Simulation summary

Within r2SCAN molecular dynamics, a recoiling Te atom in Sb2Te3 (tetradymite structure, recoil atom with 3 Sb bonds, 140-atom supercell at 0 K, r2SCAN+rVV10 equilibrium lattice, kicked along [-1 0.34 0.66 -0.45], 100° off the nearest bond, line of flight 1.7 Å from the Te atom 3.5 Å ahead, one trajectory, recoil energy 17.2 eV) is found to have a distance of the primary knock-on atom (PKA) from its initial position at 77.66 fs of 3.08 angstrom, a distance of the primary knock-on atom (PKA) from its initial position at 116.51 fs of 3.45 angstrom, a distance of the primary knock-on atom (PKA) from its initial position at 176.63 fs of 3.44 angstrom, a distance of the primary knock-on atom (PKA) from its initial position at 266.63 fs of 3.66 angstrom, a distance of the primary knock-on atom (PKA) from its initial position at 394.13 fs of 3.36 angstrom and a distance of the primary knock-on atom (PKA) from its initial position at 589.13 fs of 2.55 angstrom.
Within r2SCAN molecular dynamics, a recoiling Sb atom in AlSb in No. 216 (individual trajectory, 144-atom cell, T = 0 K, struck atom bound to 4 Al atoms and given 10.9 eV of kinetic energy, directed about 3° from [-1-1-1] and 3° from the direction of a bonding partner, Al atom 2.7 Å forward along the recoil axis at a lateral offset of 0.1 Å) is found to have a distance of the primary knock-on atom (PKA) from its initial position at 7.93 fs of 0.33 angstrom, a distance of the primary knock-on atom (PKA) from its initial position at 10.72 fs of 0.44 angstrom, a distance of the primary knock-on atom (PKA) from its initial position at 16.61 fs of 0.66 angstrom, a distance of the primary knock-on atom (PKA) from its initial position at 23.36 fs of 0.87 angstrom, a distance of the primary knock-on atom (PKA) from its initial position at 34.66 fs of 1.14 angstrom and a distance of the primary knock-on atom (PKA) from its initial position at 50.39 fs of 1.41 angstrom.
A recoiling O atom in ZnGaInO4 (layered Ga/Zn-ordered phase, b < a < c, coordinated to 1 Ga + 3 In, 182 atoms, T = 0 K, direction about 3° from [100] at 62° to the closest bond, passing 0.9 Å from the In atom 3.9 Å along the path, one run at 14.3 eV recoil) was studied in r2SCAN molecular dynamics (remark: may be off, as a trajectory didn't conserve energy well), where its distance of the primary knock-on atom (PKA) from its initial position at 313.16 fs equals 3.61 angstrom.
Within r2SCAN molecular dynamics, a recoiling Ga atom in GaP in No. 216 (individual trajectory, 144-atom cell, T = 0 K, struck atom bound to 4 P atoms and given 14.3 eV of kinetic energy, directed about 3° from [111] and 3° from the direction of a bonding partner, P atom 2.4 Å forward along the recoil axis at a lateral offset of 0.1 Å) is found to have a distance of the primary knock-on atom (PKA) from its initial position at 58.6 fs of 1.48 angstrom, a distance of the primary knock-on atom (PKA) from its initial position at 86.92 fs of 1.70 angstrom, a distance of the primary knock-on atom (PKA) from its initial position at 131.08 fs of 1.96 angstrom, a distance of the primary knock-on atom (PKA) from its initial position at 193.7 fs of 1.96 angstrom, a distance of the primary knock-on atom (PKA) from its initial position at 292.82 fs of 1.02 angstrom and a distance of the primary knock-on atom (PKA) from its initial position at 433.69 fs of 0.33 angstrom.
A recoiling O atom in HfO2 (monoclinic baddeleyite structure, axes a < b < c, β = 99°, bonded to 4 Hf, 192-atom cell at 0 K, kicked about 3° off [100], 61° from pointing at a bonded neighbour, on a line that passes 1.1 Å from the O atom 2.8 Å ahead, one trajectory after a recoil of 42.8 eV) was studied in r2SCAN molecular dynamics, where its distance of the primary knock-on atom (PKA) from its initial position at 2.48 fs equals 0.56 angstrom, its distance of the primary knock-on atom (PKA) from its initial position at 3.97 fs equals 0.89 angstrom, its distance of the primary knock-on atom (PKA) from its initial position at 5.49 fs equals 1.22 angstrom, its distance of the primary knock-on atom (PKA) from its initial position at 8.14 fs equals 1.75 angstrom, its distance of the primary knock-on atom (PKA) from its initial position at 12.19 fs equals 2.51 angstrom and its distance of the primary knock-on atom (PKA) from its initial position at 18.66 fs equals 3.52 angstrom.
Within r2SCAN molecular dynamics, a recoiling Al atom in AlAs in No. 216 (struck atom bonded to 4 As, 11.9 eV transferred, single event, 144 atoms per cell, 0 K, initial momentum ~3° off [110] and 38° off the direction to a bonded atom, Al lying 4.0 Å downrange at a lateral offset of 0.2 Å) is found to have a distance of the primary knock-on atom (PKA) from its initial position at 407.79 fs of 4.74 angstrom and a distance of the primary knock-on atom (PKA) from its initial position at 607.45 fs of 4.91 angstrom.